Calculated properties

Hydrogen on the oxygen site (H_O) (site 1 of 3) in K₂S₂O₅ (space group P2₁/m) (1 in 20) was studied in DFT-HSE06, where its substitutional energy equals 3.46 eV.
Cr substituting for W in HfWSi (space group Pnma) (1 in 8) was studied in HSE03, where its density of states within about 0.4 eV of the Fermi energy equals 0.331 states/eV per atom.
Bismuth on the antimony site (Bi_Sb) in alpha-diantimony tritelluride (1 in 14) was studied in r2SCAN+rVV10, where its substitutional energy equals -0.32 eV.
Within DFT-r2SCAN, rhenium on the chromium site (Re_Cr) (12-fold site) in Cr₂₃C₆ (space group Fm-3m) (1 in 23) is found to have a length of lattice vector a of 10.53 angstrom, a ⟨dNN⟩ (dopant site, 12-fold coordination) of 2.551 angstrom and a change in cell volume per atom of 1.272 %.
Within DFT-PBEsol, GaPt₃La₂Si₄ (space group P-4m2) is found to have a density of states within about 0.4 eV of the Fermi energy of 0.329 states/eV per atom.
Within DFT-HSE06, Rh₂Ru (space group I4/mmm) is found to have a computed band gap of 0.00 eV.
Within DFT-r2SCAN, Cu₃La₄S₄O₄ (space group Fmm2) is found to have a density of states within about 0.4 eV of the Fermi energy of 0.431 states/eV per atom.
Cd substituting for Y (site 1 of 2) in hexagonal YGaO3 (space group P63cm) (1 in 6) was studied in DD-PBE0, where its computed maximum gap around the Fermi energy equals 3.780 eV, its net magnetic moment of the simulation cell (spin only) equals 1 μ_B and its max. atomic spin moment ms equals 0.138 μ_B.
Within HISS, copper on the zinc site (Cu_Zn) in PtZnSr₃O₆ (space group R-3c) (1 in 4) (remark: doubtful) is found to have a computed maximum gap around the Fermi energy of 4.163 eV.
PdFeLa₂O₆ (11-20) (space group R-3) (11.3 Å film) was studied in r2SCAN+rVV10 (remark: not the ground state; doubtful: it includes the strain energy of another functional's geometry), where its γ_surf equals 1.14 J/m².
A neutral Ge-on-Pt antisite in PtGaGe (space group F-43m) (24-atom cell, from the pure elements) was studied in DFT-PBEsol (remark: doubtful), where its E_form equals 1.98 eV.
Within DFT-r2SCAN, BaCaGe (space group Pnma) is found to have a computed band gap of 0.47 eV.